Computed values

- tetragonal Sc₂HfGe₂ (P4/mbm), (100)-oriented surface, 10.7 Å thick film: HSEsol (remark: doubtful: it includes the strain energy of another functional's geometry) E_surf 2.08 J/m^2
- Cs2MnF2Cl4 (I4/mmm), (100) surface, 13.8 Å film: r²SCAN+rVV10 (remark: doubtful: it includes the strain energy of another functional's geometry) E_surf 0.17 J/m^2
- trigonal Ca₂CdO₃ (P3̄m1), (101̄0)-oriented surface, 8.8 Å thick film: r2SCAN E_surf 1.97 J/m^2
- tetragonal ordered TaW₀.₈Mo₀.₂ (P4/mmm), (110)-oriented surface, 9.1 Å thick film: BEEF-vdW (remark: doubtful: it includes the strain energy of another functional's geometry) E_surf 2.97 J/m^2